Simulation summary

r2SCAN-D4/SMD//B3LYP-D4 with no outer waters predicts that the aqueous conversion of [Ni(C7H5N2)(H2O)5]⁺ (octahedral, triplet, ligand bound by 1 ring N) to [Ni(C7H6N2)(OH)(H2O)4]⁺ (octahedral, triplet, ligand bound by 1 ring N, protonated at ring N) (balanced by liquid water; ligand, in any protonation state: benzimidazole) (remark: not checked against measurements) has a standard Gibbs energy change at 25 °C of 7.3 kJ/mol.
ωB97M-V/SMD//B3LYP-D4 with no outer waters predicts that the aqueous conversion of [WO(O2)2(H2O)2] (distorted pentagonal bipyramidal, singlet, ligand bound by 4 O) to [WO(HO2)(O2)(OH)(H2O)2] (pentagonal bipyramidal, singlet, ligand bound by 3 O, protonated at O) (balanced by liquid water; ligand, in any protonation state: peroxide) (remark: not checked against measurements) has a standard Gibbs energy change at 25 °C of 25.7 kJ/mol.
r2SCAN-D4/SMD//B3LYP-D4 with no outer waters predicts that the aqueous conversion of [Bi(NH2OH)(H2O)7]³⁺ (dodecahedral, singlet, ligand bound by 1 O on N, protonated at amine N) to [Bi(NH2OH)(H2O)6]³⁺ (pentagonal bipyramidal, singlet, ligand bound by 1 O on N, protonated at amine N) (balanced by liquid water; ligand, in any protonation state: hydroxylamine) (remark: not checked against measurements) has a standard Gibbs energy change at 25 °C of 10.3 kJ/mol.
PBE0-D3(BJ)/SMD//B3LYP-D4 with no outer waters predicts that the aqueous conversion of [Pb(C3H4N2)(H2O)4]²⁺ (roughly square pyramidal, singlet, ligand bound by 1 ring N, protonated at ring N) to [Pb(C3H4N2)(H2O)3]²⁺ (seesaw, singlet, ligand bound by 1 ring N, protonated at ring N) (balanced by liquid water; ligand, in any protonation state: pyrazole) (remark: not checked against measurements) has a standard Gibbs energy change at 25 °C of -7.6 kJ/mol.
ωB97M-V/SMD//B3LYP-D4 with 12 explicit outer waters and a learned potential's vibrations predicts that the aqueous conversion of [Sc(HO2)(H2O)5]²⁺ (pentagonal bipyramidal, singlet, ligand bound by 1 O and 1 OH, protonated at coordinated O) to [Sc(HO2)(H2O)7]²⁺ (square antiprismatic, singlet, ligand bound by 1 O, protonated at O) (balanced by liquid water; ligand, in any protonation state: peroxide) (remark: not checked against measurements; unsure by about 10 kJ/mol) has a standard Gibbs energy change at 25 °C of 44.0 kJ/mol.
r2SCAN-D4/SMD//B3LYP-D4 with no outer waters predicts that the aqueous conversion of [MoO2(O2)(H2O)2] (roughly trigonal prismatic, singlet, ligand bound by 2 O) to [MoO(O2)(OH)2(H2O)] (octahedral, singlet, ligand bound by 2 O) (balanced by liquid water; ligand, in any protonation state: peroxide) (remark: not checked against measurements) has a standard Gibbs energy change at 25 °C of 0.0 kJ/mol.
ωB97M-V/SMD//B3LYP-D4 with no outer waters gives the aqueous conversion of [In(C4H5O4)(OH)(H2O)4]⁺ (octahedral, singlet, ligand bound by 1 carboxyl O, protonated at carboxyl O) to [In(C4H4O4)(H2O)5]⁺ (octahedral, singlet, ligand bound by 1 carboxyl O) (balanced by liquid water; ligand, in any protonation state: succinate) (remark: not checked against measurements) a standard Gibbs energy change at 25 °C of -3.6 kJ/mol.
PBE0-D3(BJ)/SMD//B3LYP-D4 with no outer waters predicts that the aqueous conversion of [WO2(C2H3O2)(OH)3]²⁻ (distorted octahedral, singlet, ligand bound by 1 carboxyl O) to [WO3(C2H3O2)(OH)]²⁻ (trigonal bipyramidal, singlet, ligand bound by 1 carboxyl O) (balanced by liquid water; ligand, in any protonation state: acetate) (remark: not checked against measurements) has a standard Gibbs energy change at 25 °C of -24.1 kJ/mol.
ωB97M-V/SMD//B3LYP-D4 with no outer waters gives the aqueous conversion of [Mg(C6H5O7)(H2O)3]⁻ (octahedral, singlet, ligand bound by 1 alcohol OH and 2 carboxyl O, protonated at coordinated alcohol O) to [Mg(C6H5O7)(H2O)2]⁻ (square pyramidal, singlet, ligand bound by 1 alcohol OH and 2 carboxyl O, protonated at coordinated alcohol O) (balanced by liquid water; ligand, in any protonation state: citrate) (remark: not checked against measurements) a standard Gibbs energy change at 25 °C of 17.5 kJ/mol.
PBE0-D3(BJ)/SMD//B3LYP-D4 with no outer waters predicts that the aqueous conversion of [MnCl(OH)(H2O)4]⁺ (octahedral, quintet) to [MnCl(OH)(H2O)3]⁺ (square pyramidal, quintet) (balanced by liquid water) (remark: not checked against measurements) has a standard Gibbs energy change at 25 °C of 2.2 kJ/mol.
PBE0-D3(BJ)/SMD//B3LYP-D4 with no outer waters gives the aqueous conversion of [Pb(C6H5O7)(H2O)2]⁻ (roughly square pyramidal, singlet, ligand bound by 1 alcohol OH and 2 carboxyl O, protonated at coordinated alcohol O) to [Pb(C6H5O7)]⁻ (trigonal pyramidal, singlet, ligand bound by 1 alcohol OH and 2 carboxyl O, protonated at coordinated alcohol O) (balanced by liquid water; ligand, in any protonation state: citrate) (remark: not checked against measurements) a standard Gibbs energy change at 25 °C of -9.7 kJ/mol.
r2SCAN-D4/SMD//B3LYP-D4 with no outer waters gives the aqueous conversion of [Fe(C4H5NO4)(H2O)3]⁺ (octahedral, sextet, ligand bound by 1 amine N and 2 carboxyl O) to [Fe(C4H6NO4)(OH)(H2O)2]⁺ (octahedral, sextet, ligand bound by 1 amine N and 2 carboxyl O, protonated at carboxyl O) (balanced by liquid water; ligand, in any protonation state: iminodiacetate) (remark: not checked against measurements) a standard Gibbs energy change at 25 °C of 19.0 kJ/mol.
ωB97M-V/SMD//B3LYP-D4 with no outer waters gives the aqueous conversion of [Hg(C3H4N2)(H2O)5]²⁺ (distorted octahedral, singlet, ligand bound by 1 ring N, protonated at ring N) to [Hg(C3H4N2)(H2O)3]²⁺ (seesaw, singlet, ligand bound by 1 ring N, protonated at ring N) (balanced by liquid water; ligand, in any protonation state: pyrazole) (remark: not checked against measurements) a standard Gibbs energy change at 25 °C of 2.7 kJ/mol.
LC-ωPBE-D3(BJ)/SMD//B3LYP-D4 with no outer waters gives the aqueous conversion of [RuO2F(OH)(H2O)] (trigonal bipyramidal, triplet) to [RuOF(OH)3] (trigonal bipyramidal, singlet) (balanced by liquid water) (remark: not checked against measurements) a standard Gibbs energy change at 25 °C of 3.6 kJ/mol.
r2SCAN-D4/SMD//B3LYP-D4 with no outer waters gives the aqueous conversion of [Co(OH)(H2O)5]⁺ (octahedral, quartet) to [Co(OH)(H2O)4]⁺ (trigonal bipyramidal, quartet) (balanced by liquid water) (remark: not checked against measurements) a standard Gibbs energy change at 25 °C of 4.6 kJ/mol.
r2SCAN-D4/SMD//B3LYP-D4 with no outer waters gives the aqueous conversion of [Cu(C6H12NO4)(H2O)] (roughly tetrahedral, singlet, ligand bound by 1 alcohol OH, 1 amine N and 1 carboxyl O, protonated at alcohol O and coordinated alcohol O) to [Cu(C6H12NO4)(H2O)2] (tetrahedral, singlet, ligand bound by 1 amine N and 1 carboxyl O, protonated at alcohol O ×2) (balanced by liquid water; ligand, in any protonation state: bicinate) (remark: not checked against measurements) a standard Gibbs energy change at 25 °C of 23.7 kJ/mol.
ωB97M-V/SMD//B3LYP-D4 with no outer waters predicts that the aqueous conversion of [Ta(C3H2O4)(OH)3(H2O)] (distorted octahedral, singlet, ligand bound by 2 carboxyl O) to [Ta(C3H3O4)(OH)4(H2O)] (octahedral, singlet, ligand bound by 1 carboxyl O, protonated at carboxyl O) (balanced by liquid water; ligand, in any protonation state: malonate) (remark: not checked against measurements) has a standard Gibbs energy change at 25 °C of 15.9 kJ/mol.
LC-ωPBE-D3(BJ)/SMD//B3LYP-D4 with no outer waters predicts that the aqueous conversion of [Co(NCS)(H2O)5]⁺ (octahedral, quartet, ligand bound by 1 N) to [Co(NCS)(H2O)4]⁺ (trigonal bipyramidal, quartet, ligand bound by 1 N) (balanced by liquid water; ligand, in any protonation state: thiocyanate) (remark: not checked against measurements) has a standard Gibbs energy change at 25 °C of 12.1 kJ/mol.
ωB97M-V/SMD//B3LYP-D4 with no outer waters gives the aqueous conversion of [Zr(C3H3O4)(OH)(H2O)5]²⁺ (dodecahedral, singlet, ligand bound by 2 carboxyl O, protonated at carboxyl O) to [Zr(C3H3O4)(OH)(H2O)5]²⁺ (capped octahedral, singlet, ligand bound by 1 carboxyl O, protonated at carboxyl O) (ligand, in any protonation state: malonate) (remark: not checked against measurements) a standard Gibbs energy change at 25 °C of 8.2 kJ/mol.
r2SCAN-D4/SMD//B3LYP-D4 with no outer waters predicts that the aqueous conversion of [Fe(SO3)(H2O)5]⁺ (octahedral, sextet, ligand bound by 1 O) to [Fe(HSO3)(OH)(H2O)4]⁺ (octahedral, sextet, ligand bound by 1 O, protonated at O) (balanced by liquid water; ligand, in any protonation state: sulfite) (remark: not checked against measurements) has a standard Gibbs energy change at 25 °C of 12.2 kJ/mol.
ωB97M-V/SMD//B3LYP-D4 with no outer waters gives the aqueous conversion of [CoCl2(H2O)4] (octahedral, quartet) to [CoCl2(H2O)3] (trigonal bipyramidal, quartet) (balanced by liquid water) (remark: not checked against measurements) a standard Gibbs energy change at 25 °C of -1.1 kJ/mol.
LC-ωPBE-D3(BJ)/SMD//B3LYP-D4 with no outer waters gives the aqueous conversion of [Ti(H3SiO4)(OH)2(H2O)3]⁺ (distorted octahedral, singlet, ligand bound by 1 O, protonated at O ×3) to [Ti(H3SiO4)(OH)2(H2O)2]⁺ (trigonal bipyramidal, singlet, ligand bound by 1 O, protonated at O ×3) (balanced by liquid water; ligand, in any protonation state: silicate) (remark: not checked against measurements) a standard Gibbs energy change at 25 °C of 16.7 kJ/mol.
ωB97M-V/SMD//B3LYP-D4 with 12 explicit outer waters and a learned potential's vibrations predicts that the aqueous conversion of [Ru(C2H5O7P2)(OH)(H2O)3]⁻ (octahedral, doublet, ligand bound by 2 phosphoryl O, protonated at alcohol O and phosphoryl O) to [Ru(C2H6O7P2)(OH)2(H2O)2]⁻ (octahedral, doublet, ligand bound by 2 phosphoryl O, protonated at alcohol O and phosphoryl O ×2) (balanced by liquid water; ligand, in any protonation state: 1-hydroxyethane-1,1-diphosphonate) (remark: not checked against measurements; unsure by about 10 kJ/mol) has a standard Gibbs energy change at 25 °C of 6.0 kJ/mol.
ωB97M-V/SMD//B3LYP-D4 with no outer waters gives the aqueous conversion of [In(HO2)(OH)(H2O)4]⁺ (octahedral, singlet, ligand bound by 1 O, protonated at O) to [In(HO2)(OH)(H2O)3]⁺ (trigonal bipyramidal, singlet, ligand bound by 1 O, protonated at O) (balanced by liquid water; ligand, in any protonation state: peroxide) (remark: not checked against measurements) a standard Gibbs energy change at 25 °C of 16.2 kJ/mol.